When the reaction RuEt(CO)2* + H2 → RuH(CO)2* + C2H6 on TiN(111), with a full layer of O in the places of the next N, and H on one O in three, carrying the product of O-H* + RuCpEt(CO)2 → O-RuEt(CO)2* + CpH (0.93 nm² supercell) is calculated with rev-vdW-DF2//r2SCAN+rVV10 (remark: not checked against measurements; the precursor's own reaction is doubtful), the reaction energy (from the separated reactants to the adsorbed products) is 0.89 eV, the reaction energy (from the separated reactants to the separated products) is 1.24 eV and the desorption energy of the gaseous product is 0.35 eV. We ran transition-state theory on ωB97M-V//r2SCAN+rVV10 on the reaction O-[C3H9Si]* + Si(NCO)4 → O-Si(NCO)3* + [C3H9Si]NCO at a full inhibitor layer of (dimethylamino)trimethylsilane (bound by SiMe3(NMe2) + H* → SiC3H9* + C2H7N; 0.7 per nm²) on methylated amorphous SiO2 with 2.8 Si-CH3/nm² and 1.4 OH/nm² (model of SiOCH) (cell footprint 1.45 nm², gas pressure set to 10 Pa) (remark: not checked against measurements; one patch of a glass that a learned potential made; the slab may have a lower form; with estimated vibrations) and found that its log10 of the rate constant of the reaction from the adsorbed state in s⁻¹ (250 °C) is -10.5. We ran r2SCAN+rVV10 on the reaction MoO2Cl2 → MoO2Cl* + Cl* at a full inhibitor layer of butanethiol (bound by BuSH + OH* → C4H9S* + H2O; 3.8 per nm²) on OH-covered m-HfO2(-111) (terminal hydroxyls: 2.3 nm⁻², bridging hydroxyls: 2.3 nm⁻²) (1.31 nm² supercell) (remark: not checked against measurements; in the adsorbed product the ligand only bridges to the surface) and found that its reaction energy (from the separated reactants to the adsorbed products) is -1.40 eV. We ran transition-state theory on rev-vdW-DF2//r2SCAN+rVV10 on the reaction MoCl5 → MoCl4* + Cl* at a full inhibitor layer of phenol (bound by phenol → C6H5O* + ½ H2; 2.7 per nm²) on clean (110) surface of tungsten (cell footprint 1.48 nm², gas pressure set to 10 Pa) (remark: not checked against measurements; a higher saddle may lie on the way; the inhibitors move aside, over an unknown barrier; with estimated vibrations) and found that its log10 of the rate constant of the reaction from the adsorbed state in s⁻¹ (400 °C) is 3.4. When the reaction imidazole → N2C3H3* + H* (by N-H scission) on clean (0001) surface of ruthenium (1.01 nm² supercell) is calculated with r2SCAN+rVV10 (remark: not checked against measurements), the reaction energy (from the separated reactants to the adsorbed products) is -2.39 eV. We ran r2SCAN+rVV10 on the reaction Cu(dmap)2 → C10H23CuN2O2* + H* (by C-H scission; Cu(dmap)2 = bis(1-dimethylamino-2-propoxo)copper) on bare Cu(111) (1.48 nm² cell) and found that its C-H distance at the transition state (a bond that the reaction breaks) is 1.64 Å and its lower bound on the transition state's imaginary frequency is 789 cm-1.